Simulation summary

crystal, system, functional, remark, result
bare Si(001)-2×1, "band of the scissor of AsH2 bonded to Si (one mode per cell) at the reacting site after the step AsH3(g) → AsH2* + H* (at neighbouring atoms of two dimers in one row (bare Si and bare Ge)), cell area 2.4 nm²", rev-vdW-DF2, the product may have lower forms, harmonic wavenumber 937 cm-1
H:In0.5Ga0.5P(001)-2×2, "reaction PH3(g) + H* → PH2* + H2(g) (exchange with a surface group; the molecule's H atom bonds to the surface group's H atom, and the rest of the molecule stays on the surface) at a surface P atom, one H adsorbed on each dimer, 1.28 nm² slab cell", rev-vdW-DF2//r2SCAN+rVV10, not checked against measurements; one random arrangement of the alloy, "adsorption energy before reaction (negative if bound) -0.33 eV; reaction energy (from the separated reactants to the separated products) 0.43 eV; reaction energy (from the separated reactants to the adsorbed products, before desorption) 0.39 eV; desorption energy of the gaseous product 0.05 eV"
diamond (C), "Cu at a substitutional site, charge -2, spin 1/2, about Cs symmetry, nucleus: C with 4 C at 1.52 to 1.55 Å, 3.88 Å from the atom with the most spin", DFT-HSE06, -, isotropic ¹³C hyperfine coupling a 8.44 MHz; axial ¹³C hyperfine coupling b (A∥ = a + 2b) 0.98 MHz; net spin on the atom (in its Voronoi cell) 0.007 electrons; net s spin on the atom (in its PAW sphere) 0.001 electrons; net p spin on the atom (in its PAW sphere) 0.004 electrons
a free-standing (111) film of 3 cation layers cut from cubic P-43m ZrO2, "bare, held to its symmetry", one-shot HSE06 on r2SCAN+rVV10 orbitals and geometries, this method missed its lab check; keeps its phase only while its symmetry is held; the k-mesh can miss a band edge, "ionisation energy (from the bulk band edge, face with the higher vacuum level) 8.37 eV; ionisation energy (from the bulk band edge, face with the lower vacuum level) 8.31 eV"